Fe1 Sb2 Se4 (No. 12), 300 K / r2SCAN+rVV10 / median free path (heat carriers) 9.3 nm / median speed (heat carriers) 1.6 km/s / median lifetime (heat carriers) 5.4 ps
Ba1 O12 Sn4 Zn3 (No. 204), 600 K / r2SCAN meta-GGA / median free path (heat carriers) 11 nm / median speed (heat carriers) 2.9 km/s / median lifetime (heat carriers) 3.0 ps